1. Sc2FeCo3 (R-3m), -1.6% equibiaxial strain in (0001): r²SCAN DOS near EF (about ±0.2 eV) 0.734 states/eV per atom, spin polarisation of the electronic states near the Fermi level -54.69 %, largest local spin magnetic moment μ_spin 2.582 μ_B
2. MnFeNi4Ga2 (P4/mmm), +2% uniaxial strain along [001]: AM05 (remark: doubtful: the result may owe much to the strain of another method's geometry) DOS near EF (about ±0.2 eV) 0.865 states/eV per atom
3. Mo4SiC2P (P-6m2): rVV10 DOS near EF (about ±0.2 eV) 0.669 states/eV per atom
4. MgGd2FeO6 (C2/m), at 6 GPa: PBEsol DOS near EF (about ±0.2 eV) 0.518 states/eV per atom, spin polarisation of the electronic states near the Fermi level -100 %, largest local spin magnetic moment μ_spin 6.790 μ_B
5. Mn3Ir (Pm-3m): BEEF-vdW DOS near EF (about ±0.2 eV) 1.340 states/eV per atom, average Fermi velocity 3.528 10⁵ m/s, spin polarisation of the electronic states near the Fermi level 7.94 %, largest local spin magnetic moment μ_spin 0.855 μ_B [lab value: ordered moment = 2.6 μB (L12 (AuCu3 type), for Mn)]
6. Mo2Co (I4/mcm): SG4 DOS near EF (about ±0.2 eV) 1.066 states/eV per atom
7. VB4 (Immm), lattice parameters set to NbB4 values: PBEsol DOS near EF (about ±0.2 eV) 0.367 states/eV per atom
8. NbRh (P2/m): SCAN DOS near EF (about ±0.2 eV) 0.956 states/eV per atom
9. SrCa4Ag5 (P4/mmm): N12 DOS near EF (about ±0.2 eV) 0.717 states/eV per atom
10. ZrOsCoGa (F-43m): r²SCAN DOS near EF (about ±0.2 eV) 0.206 states/eV per atom, average Fermi velocity 2.119 10⁵ m/s, polycrystalline shear modulus in the Voigt-Reuss-Hill approximation 95.81 GPa, isotropic Young's modulus in the Voigt–Reuss–Hill (VRH) scheme 249.2 GPa, second-order elastic constant C11 323.0 GPa, second-order elastic constant C12 151.0 GPa
11. Fe5Co2Pt (R3m), +1.5% equibiaxial strain in (0001): HSE06 DOS near EF (about ±0.2 eV) 0.266 states/eV per atom, spin polarisation of the electronic states near the Fermi level -9.71 %, largest local spin magnetic moment μ_spin 3.382 μ_B, energy relative to the unstrained structure 6.107 meV/atom, mean in-plane stress (negative in compression) 5.191 GPa
12. Pb3HgTe4 (P4/mmm): LDA DOS near EF (about ±0.2 eV) 0.369 states/eV per atom
13. NbZn2Co (P4/mmm): PBEsol DOS near EF (about ±0.2 eV) 0.819 states/eV per atom, average Fermi velocity 3.752 10⁵ m/s
14. Ta4RuAu (P4/mmm): SCAN DOS near EF (about ±0.2 eV) 0.972 states/eV per atom
15. Ta2Au (Fmmm): vdW-DF-cx DOS near EF (about ±0.2 eV) 0.637 states/eV per atom, average Fermi velocity 5.074 10⁵ m/s
16. CaWMnP2 (I-4m2): MS-PBEl DOS near EF (about ±0.2 eV) 0.520 states/eV per atom, spin polarisation of the electronic states near the Fermi level 1.76 %, largest local spin magnetic moment μ_spin 2.650 μ_B